First-principles data

Compound	Symmetry	Case	Theory	Remark	Result
Mg7In intermetallic	C2/m	neutral In vacancy (VIn), In-rich case, periodic cell with 32 atoms	PET-OMat-S (machine-learned potential)	-	formation energy 1.09 eV
InSbF6	C2/m	Pb incorporated on the In sublattice (PbIn), 1 out of 4	GGA-PBEsol	doubtful: it relaxed to a cell whose proportions differ from the given one's by over 8%	substitution energy 1.68 eV
MgGa5 intermetallic	C2/m	neutral Mg vacancy (VMg), 36-site supercell	GGA-PBEsol	-	density of states within about 0.4 eV of the Fermi level 0.369 states/eV per atom
CaAgGa4 intermetallic	C2/m	(110) slab, 5.1 Å thick film	DFT-LDA	-	work function 3.86 eV